Formula, System, Method, Remark, Result
"one Pd atom on free-standing monolayer 1T-ZrS2 with two S vacancies, one in each face and as close as they can be", -, HSE06+rVV10 on r²SCAN+rVV10 geometries, the same calculation in r2SCAN+rVV10 missed its lab check; the empty opening is metastable, "binding energy (at its deepest site, against the free atom, positive if bound) 4.33 eV; energy relative to the free atom (at the transition state for passing through) -3.27 eV; energy relative to an adatom on the pristine sheet (at its deepest site) -0.83 eV; energy relative to an adatom on the pristine sheet (at the transition state for passing through) 0.23 eV"
the (102) twin boundary in monoclinic ZrO2, -, HSE06, "from thin grains and few k-points, so it can be tenths of an eV off", calculated band gap 5.37 eV; highest occupied level relative to the bulk valence band maximum -0.04 eV; lowest empty level relative to the bulk conduction band minimum 0.10 eV
"TiSi(210) surface reaction SiBrCl* → SiBr* + Cl* (Si-terminated slab, cell edges b < c < a)", -, optB88-vdW//rev-vdW-DF2, the same calculation in rev-vdW-DF2 missed its lab check, activation barrier from the adsorbed reactant 0.12 eV
single tungsten adatom on the clean (100) surface of silicon with a p(2×2) buckled-dimer reconstruction, -, HSE06//r²SCAN+rVV10, "the same calculation in r2SCAN+rVV10 missed its lab check on barriers; it lies within the top layers, so is no ordinary adatom; assumes that the spin changes freely along the path", hopping diffusion barrier in the easiest direction 1.664 eV
the gas-phase dissociative ionization e⁻ + SiF(OEt) → SiF⁺ + OEt + 2 e⁻, -, PBE0-D3(BJ)//ωB97X-D3(BJ), not checked against measurements; a structure keeps a stray imaginary mode, thermochemical threshold energy at 0 K 12.23 eV
the gas-phase protolysis Al(CH3)3 + HCl → Al(CH3)2Cl + CH4, -, CCSD(T)//ωB97X-D3(BJ), the same calculation in ωB97M-V missed its lab check on activation energies, "activation enthalpy at 298 K (from separated reactants, singlet path) 1.5 kJ/mol"
amorphous SiO2 surface bearing 4.1 OH groups per nm², "reaction O-H* + Ru(tmm)(CO)3 → O-Ru(CO)3(tmm·H)* (Ru(tmm)(CO)3 = tricarbonyl(trimethylenemethane)ruthenium) at a full inhibitor layer of pivalic acid (bound by tBuCOOH + OH* → C5H9O2* + H2O; 2.8 per nm²), less one molecule per cell,, 1.45 nm² periodic slab model", rev-vdW-DF2//r²SCAN+rVV10, not checked against measurements; an unconfirmed saddle; one patch of a glass that a learned potential made; the slab has a lower form, "transition-state energy (relative to the separated reactants) 1.00 eV; activation barrier (from the adsorbed state) 1.64 eV; shift of the transition-state energy by the inhibitor (inhibited less uninhibited surface, each at its best site) 0.76 eV"
adsorbed HCOO on the (110) surface of tungsten, periodic surface cell of 1.14 square nanometres, rev-vdW-DF2, lies above a mixture of thinner and denser layers in rev-vdW-DF2, work function (2.6 per nm²) 4.42 eV; mean Bader charge per adsorbate (2.6 per nm²) -1.39 e; work function (3.5 per nm²) 3.77 eV; mean Bader charge per adsorbate (3.5 per nm²) -0.70 e; work function (5.3 per nm²) 3.39 eV; mean Bader charge per adsorbate (5.3 per nm²) -0.70 e
Ta (single atom) / free-standing 1L h-BN with tetravacancy (1 B + 3 adjacent atoms missing), -, rev-vdW-DF2 on r²SCAN+rVV10 geometries, not checked against measurements; leaving the opening costs more, barrier to pass through the sheet from where it lands 0.02 eV
GaP (gallium phosphide), "gallium–phosphorus divacancy (V_Ga–V_P), charge -1, spin 1/2, about Cs symmetry, nucleus: P with 4 Ga at 2.36 to 2.37 Å, 5.84 Å from the atom with the most spin, mean of 2 alike", PBEsol on HSE06 geometries, this charge is never the stable one, net spin on the atom (in its Voronoi cell) 0.009 electrons
the gas-phase dissociative ionization e⁻ + BH2(AsH3) → BH2 + AsH3⁺ + 2 e⁻, -, PBE0-D3(BJ)//ωB97X-D3(BJ), not checked against measurements; the neutral has a lower form, thermochemical threshold energy at 0 K 10.94 eV
reaction Al(acac)(CH3)2* → Al(acac)(CH3)* + CH3* on Rh(211), acac: acetylacetonate, rev-vdW-DF2, this method missed its lab check; an earlier saddle may be higher; the top lies below the separated reactants or products, activation barrier from the adsorbed reactant -0.04 eV; energy of the transition state relative to the gas-phase reactant -2.28 eV
"β-Si3N4(0001) surface with OH and NH densities of 6.0 and 6.0 nm⁻², respectively", "reaction O-H* + Mo(C6H6)2 → O-Mo(C6H6)(C6H6·H)*, 1.50 nm² periodic slab model", r²SCAN+rVV10, this method missed its lab check on barriers; a lower path may exist; the slab has a lower form, activation barrier (from the adsorbed state) 1.58 eV
gas-phase reaction Mg(OtBu)2 + H2O → Mg(OH)(OtBu) + tBuOH, -, ωB97M-V//PBE0-D3(BJ), not checked against measurements; the saddle lies below the separated products; the reactants first form a complex; the barrier from the reactants' complex may be much higher, "activation enthalpy at 298 K (one step, from separated reactants) -81.2 kJ/mol; Gibbs energy of activation at 298 K and 1 bar (one step, from separated reactants) -40 kJ/mol; Gibbs energy of activation at 500 K and 1 bar (one step, from separated reactants) -10 kJ/mol; Gibbs energy of activation at 700 K and 1 bar (one step, from separated reactants) 18 kJ/mol"
a C dangling bond (backed by three Si) near the interface of SiO2 on the polar faces of 4H-SiC, "0.8 Å into the 4H-SiC from interface 2, the C face, (000-1), of 4H-SiC against SiO2, total charge 0, reaction: C-F + H2O → C-OH + HF", HISS + transition-state theory with a kT/h prefactor, one path at one site in one model; the reactants have a lower arrangement; not checked against measurements, log10 of the zero-point-corrected forward rate per second (at 125 °C) -34.5; log10 of the zero-point-corrected forward rate per second (at 400 °C) -14.9
gas-phase reaction Si(CH3)3(NHSi(CH3)3) + C6H5OH → Si(CH3)3(OC6H5) + Si(CH3)3(NH2), "second reactant: a molecular model of a phenolic hydroxyl; surface modeled: an oxidised carbon mask, or a resist", ωB97X-D3(BJ), -, reaction entropy at 298 K and 1 bar 7.3 J/(mol K); zero-point contribution to the reaction enthalpy -1.4 kJ/mol
amorphous InGaZnO4 generated with a cooling rate of 270 K/ps, "O atom (bonded to 1 In, 1 Ga and 2 Zn at 1.83 to 2.50 Å), sample 7, generated by quenching, no defect introduced", LAK on r²SCAN geometries, such values missed their lab check; a learned potential made the glass, quadrupole coupling C_Q of ¹⁷O -3.36 MHz
amorphous SiCN:H dielectric whose H atomic fraction is 39% (represented by Si36N22C28H54), "one HF molecule, lowest-energy site in one cell, centered 1.76 Å from the nearest atom of the pristine glass, shortest contact H–N 1.41 Å", r²SCAN+rVV10, "not checked against measurements; the glass is a bond-switching model; for the intact gas, which may also react with the glass", "solution energy (from the free gas, negative if bound) -0.79 eV; zero-point correction to the solution energy 0.03 eV"
Si-terminated tetragonal WSi2(112) with one W atom 5.1 Å below the surface replaced by Ag, -, rev-vdW-DF2, this method missed its lab check on pure metals, "substitution energy (Ag taken from solid Ag, W returned to solid W) 3.11 eV"
reactant complex of the gas-phase protolysis MoH2Cp2 + HI → MoH2CpI + CpH, 2S+1 = 1, ωB97X-D3(BJ), -, entropy at 298 K and 1 bar relative to the separated reactants -132.0 J/(mol K); total Hirshfeld charge on the first reactant's atoms 0.09 e
reaction Si2H6* → 2 SiH3* on Si-terminated C54-TiSi2(111) precovered with 4.4 CH3CH(CH3)O per nm², periodic surface cell of 1.36 square nanometres, harmonic transition-state theory on optB88-vdW//rev-vdW-DF2, "the same calculation in rev-vdW-DF2 missed its lab check on clean surfaces' barriers; the surface itself rearranges; the layer rearranges into a lower form than its reference; an adsorbed state may be short-lived; the layer has a lower arrangement that the search missed; counts from the reactant's rearranged layer; the top may be too high, as its layer is in a higher form than the reactant's; the search may have missed a lower arrangement of the layer; only an estimate, as no saddle converged", log10 of the forward rate constant in s⁻¹ (200 °C) -7.6; log10 of the forward rate constant in s⁻¹ (300 °C) -4.7; log10 of the forward rate constant in s⁻¹ (400 °C) -2.7
bare Mo(110), "MoO2Cl2 adsorbed on a full inhibitor layer of benzenethiol (bound by PhSH → C6H5* + S* + ½ H2; 2.0 per nm²), 1.54 nm² cell, gas at 10 Pa", transition-state theory on optB88-vdW//r²SCAN+rVV10, not checked against measurements; with estimated vibrations, "log10 of the equilibrium fractional coverage by the intact molecule, ignoring reactions (400 °C) -0.5"
porous methylated silica glass (SiCOH) containing two CH3 groups per three Si (modeled by Si27C18O45H54), "reaction Si-CH3 + H2 → Si-H + CH4 of one molecule with one Si-CH3 bond, one bond chosen for product stability, 1.83 Å long, coordination 3 O + 1 C at the attacked Si and 3 H + 1 Si at the leaving C, angles to the bond at that C 110°, 110°, 111°", r²SCAN on r²SCAN+rVV10 geometries, "barely checked against measurements; the glass is a bond-switching model; other bonds change too; probably about 0.2 eV too low, to judge by coupled cluster on molecules", transition-state energy (relative to the free gas and the empty glass) 3.05 eV; activation barrier (from the molecule's lowest state beside the bond) 2.71 eV
gaseous TiEtCl, name: chloro(ethyl)titanium, ωB97M-V without VV10//ωB97X-D3(BJ), not checked against measurements, mean static electronic polarizability 12.5 Å³